Computed values

We ran r2SCAN+U on GaV3O8 (Cm) and found that its volume scaling exponent of the magnetic moment is -0.28 and its bulk modulus is 147 GPa.